{"formula": "Lu3ScB8", "sg": "P6/mmm", "case": "-1% biaxial strain in the (11-20) plane", "xc": "DFT-r2SCAN", "N(E) within ~0.4 eV of E_F [states/eV per atom]": 0.259, "energy relative to the unstrained structure [meV per atom]": 3.334, "average of the two in-plane principal stresses (tension taken as positive) [GPa]": -4.993}
{"formula": "Ta4ZrNbW2Co4", "sg": "Amm2", "case": "-0.75% biaxial strain in the (001) plane", "xc": "DFT-PBEsol", "N(E) within ~0.4 eV of E_F [states/eV per atom]": 0.935, "energy relative to the unstrained structure [meV per atom]": 1.671, "average of the two in-plane principal stresses (tension taken as positive) [GPa]": -2.329}
{"formula": "La6InAgZn4", "sg": "I4/mmm", "case": "+2.4% uniaxial strain along [001]", "xc": "r2SCAN+SOC", "N(E) within ~0.4 eV of E_F [states/eV per atom]": 0.922, "energy relative to the unstrained structure [meV per atom]": 1.718, "uniaxial stress (+ tensile, − compressive) [GPa]": 0.814}
{"formula": "Pd2Co3", "sg": "I4/mmm", "xc": "DFT-PBEsol", "N(E) within ~0.4 eV of E_F [states/eV per atom]": 1.097, "spin polarization around the Fermi energy [%]": -61.80, "ω_max(Γ) of the simulation cell [1/cm]": 257.0, "largest local spin magnetic moment μ_spin [μ_B]": 1.869}
{"formula": "SrNbO2", "sg": "R-3m", "xc": "vdW-DF-C09", "N(E) within ~0.4 eV of E_F [states/eV per atom]": 0.452}
{"formula": "Sc2CuAg2", "sg": "I4/mmm", "xc": "DFT-HSE06", "N(E) within ~0.4 eV of E_F [states/eV per atom]": 0.527, "ω_max(Γ) of the simulation cell [1/cm]": 231.2}
{"formula": "ZrMo2Se8", "sg": "C2/m", "xc": "HSE06+D3(BJ)", "N(E) within ~0.4 eV of E_F [states/eV per atom]": 0.354}
{"formula": "Al8As3N5", "sg": "I-4m2", "xc": "DFT-HSE06", "N(E) within ~0.4 eV of E_F [states/eV per atom]": 0.128}